First-principles data

BaSrMgMoO6 (space group F-43m, #216) by r2SCAN meta-GGA -> crystal density 5.718 g/cc, ⟨dNN⟩ 2.118 Å, unit-cell parameter a 8.002 Å, average distance from Ba to its 12 nearest neighbors 2.830 Å, average distance from Sr to its 12 nearest neighbors 2.830 Å
CsI2 (space group C2/m, #12), +6.75% [010]/[100] shear strain by WC -> theoretical Eg (direct) 1.710 eV